Calculated properties

When TiWO5 (space group Pmn21) (-0.5% biaxial strain in the (001) plane) is calculated with HSEsol, the calculated band gap is 2.3 eV.
When orthorhombic LaTaO4 (-3.6% biaxial strain in the (001) plane) is calculated with MACE-MPA-0 (machine-learned potential), the strain-induced change in total energy is 23.29 meV atom⁻¹ and the mean biaxial stress (tension positive) is -6.949 GPa.
We ran DFT (PBE) on Co1 Ni3 Si4 (space group Pm) (+1.5% biaxial strain in the (010) plane) and found that its volume per atom is 12 Å3/atom.
We ran DFT (PBE) on w-BN (space group P63mc) (-2.4% uniaxial strain along [1-100]) and found that its lowest optical phonon frequency at Γ (imaginary shown as negative) is 471.4 cm⁻¹, its average electronic part of the relative permittivity is 4.615 and its polarization-averaged long-wavelength refractive index is 2.148. In the lab, unstrained BN (cubic, F-43m) shows a refractive index of 2.12. In the lab, unstrained BN (zincblende, F-43m) shows an electronic permittivity of 4.5.
When Co2Ag2Al3 (space group Cm) (-2% uniaxial strain along [001]) is calculated with EAM (force field) (remark: doubtful: it relaxed to a cell whose proportions differ from the given one's by over 8%), the strain-induced change in total energy is 3.001 meV atom⁻¹ and the axial stress under uniaxial loading (tensile positive) is -3.189 GPa.
We ran DFT (PBEsol) on Ba1 O9 Sn3 Sr2 (space group P4/mmm) (+2.4% uniaxial strain along [110], other dimensions held) and found that its strain-induced change in total energy is 6.101 meV atom⁻¹ and its axial stress under uniaxial loading (tensile positive) is 6.214 GPa.
When Ag1 Cl2 Na1 (space group P3m1) is calculated with rSCAN, the directionally averaged hole effective mass (harmonic mean) is 1.544 m_e.
We ran r2SCAN meta-GGA on Fe2 Ga1 Mn1 (space group I4/mmm) (+2.25% biaxial strain in the (001) plane) and found that its calculated band gap is 0.0 eV.
We ran DFT (PBE) on MnFe3 (space group C2/m) (+1.5% uniaxial strain along [001]) and found that its first-shell Fe bond distance (max.) is 2.539 angstrom and its strain averaged over the two transverse directions is -0.244 %.
We ran DFT (PBE) on Al2 As3 Ga1 In1 P1 (space group Pm) (+1.5% biaxial strain in the (001) plane) and found that its volume per atom is 25 Å3/atom.
We ran DFT (PBEsol) on Nb1 O8 Sm2 V1 (space group I-4) and found that its calculated density is 6.338 g/cm³, its average nearest-neighbor distance is 1.890 angstrom, its a is 5.180 angstrom, its lattice constant c is 11.18 angstrom and its mean distance between the samarium site and the 8 closest atoms is 2.403 angstrom.
When Ta5VN3 (space group Cm) is calculated with r2SCAN meta-GGA, the volume per atom is 13 Å3/atom.